Simulation summary

## LiGaO$_{2}$ (lithium gallium oxide) (Pnma, orthorhombic)
r2SCAN+rVV10 results
net spin moment: 0.00 μB per atom

## Th$_{5}$Si$_{4}$ (Pnma, orthorhombic)
r2SCAN meta-GGA results
net spin moment: 0.00 μB per atom

## Pd$_{12}$Ti (Im$\bar{3}$, cubic)
r2SCAN meta-GGA results
net spin moment: 0.00 μB per atom

## spinel cobalt rhodite
r2SCAN+U results
net spin moment: 0.00 μB per atom

## CoNi2 (P-3m1)
OFR2 results
net spin moment: 1.00 μB per atom

## MgScB$_{3}$ (R$\bar{3}$m, rhombohedral)
r2SCAN+rVV10 results
net spin moment: 0.00 μB per atom

## Nb$_{8}$Na$_{5}$O$_{16}$ (P$\bar{3}$m1, trigonal)
r2SCAN meta-GGA results
net spin moment: 0.00 μB per atom

## ordered Ba$_{0.75}$Ca$_{0.25}$O (Amm2, orthorhombic)
r2SCAN meta-GGA results
net spin moment: 0.00 μB per atom

## MnP-type RhSb
r2SCAN meta-GGA results
net spin moment: 0.00 μB per atom

## ordered Mg$_{0.5}$Hg$_{0.5}$SnP (P$\bar{3}$m1, trigonal)
r2SCAN+rVV10 results
net spin moment: 0.00 μB per atom

## Ga$_{2}$In$_{2}$Ti$_{7}$B$_{8}$ (P$\bar{3}$m1, trigonal)
r2SCAN meta-GGA results
net spin moment: 0.00 μB per atom

## Y$_{4}$C$_{3}$ (I$\bar{4}$3d, cubic)
r2SCAN+rVV10 results
net spin moment: 0.00 μB per atom